DFT results

## cubic SrSnH<sub>6</sub> in Fm-3m, No. 225
DD-RSH-CAM results
calculated smallest direct gap: 4.874 eV

## orthorhombic BaCa<sub>3</sub>S<sub>4</sub> in Cmmm, No. 65, strained +3% in shear between [001] and [100]
HSE06 results
calculated smallest direct gap: 3.202 eV

## trigonal CsLaHgBr<sub>6</sub> in P312, No. 149, at 1 GPa
GW (G₀W₀@r²SCAN) results
calculated smallest direct gap: 4.133 eV

## LiNbO3-type ZnSnO<sub>3</sub> in R3c, No. 161, +2% (11-20) biaxial strain
HSE06 results
calculated smallest direct gap: 2.867 eV
lab value: unstrained ZnSnO3 (R3c): band gap 3.4 eV